wurtzite GaN (space group P63mc), Cd on Ga's site next to a vacancy of Ga; HSE06 hybrid DFT (remark: Cd_Ga–v_Ga(0) can rearrange into a lower defect; the host may rearrange around Cd_Ga–v_Ga(0); Cd_Ga–v_Ga can rearrange into a lower defect); pairing energy (E_F = E_v + E_g/2, energy released on pairing) 0.02 eV; pairing energy (neutral pair from neutral constituents, energy released on pairing) 1.32 eV
baddeleyite-type HfO2, In-on-Hf substitution next to a Sr-on-Hf substitution (In(Hf)–Sr(Hf)); HSE06 hybrid DFT (remark: the host may rearrange around In_Hf–Sr_Hf(+2); the host may rearrange around In_Hf(+1); the host may rearrange around Sr_Hf(+2)); pairing energy (Fermi level at the host's own trapped hole's level, energy released on pairing) 0.04 eV
monoclinic ordered Hf0.5Zr0.5O2 (space group Pc, no. 7), Ga-on-Hf substitution next to a Ga-on-Hf substitution (Ga(Hf)–Ga(Hf)), ordered alloy phase; HSE06 hybrid DFT (remark: the host may rearrange around Ga_Hf–Ga_Hf(+1); a lower state of Ga_Hf–Ga_Hf(+1) may be missing; the host may rearrange around Ga_Hf(+1)); pairing energy (Fermi level at the host's own trapped hole's level, energy released on pairing) 1.50 eV
low quartz (SiO2), C-on-Si substitution next to a N-on-O substitution (C(Si)–N(O)); r2SCAN meta-GGA (remark: the host may rearrange around C_Si–N_O(+1)); pairing energy (C(Si)^0 + N(O)^+ -> (C(Si)-N(O))^+, energy released on pairing) 1.49 eV
zircon-type HfSiO4, Al-on-Si substitution next to a F-on-O substitution (Al(Si)–F(O)); HSE06 hybrid DFT (remark: Al_Si–F_O(-2) has rearranged away from the named sites; the host may rearrange around Al_Si–F_O(-2); the host may rearrange around F_O(-1)); pairing energy (Al(Si)^- + F(O)^- -> (Al(Si)-F(O))^2-, energy released on pairing) -0.73 eV
AlN, S-on-N substitution next to an Y-on-Al substitution (S(N)–Y(Al)); HSE06 hybrid DFT; pairing energy (p-type limit, E_F = E_v, energy released on pairing) -0.43 eV; pairing energy (E_F = E_v + E_g/2, energy released on pairing) -0.31 eV; pairing energy (n-type limit, E_F = E_c, energy released on pairing) -0.08 eV; pairing energy (neutral pair from neutral constituents, energy released on pairing) -0.08 eV
cubic Y2O3 (space group Ia-3), Si on Y's site next to interstitial H; HSE06 hybrid DFT; pairing energy (Si(Y)^+ + H(i)^+ -> (Si(Y)-H(i))^2+, energy released on pairing) 0.39 eV; pairing energy (Si(Y)^+ + H(i)^- -> (Si(Y)-H(i))^0, energy released on pairing) 0.25 eV
zircon-type ZrSiO4, La-on-Zr substitution next to an interstitial H atom (La(Zr)–H(i)); HSE06 hybrid DFT; pairing energy (La(Zr)^+ + H(i)^+ -> (La(Zr)-H(i))^2+, energy released on pairing) 0.12 eV; pairing energy (La(Zr)^- + H(i)^+ -> (La(Zr)-H(i))^0, energy released on pairing) 0.48 eV; pairing energy (La(Zr)^- + H(i)^- -> (La(Zr)-H(i))^2-, energy released on pairing) -0.04 eV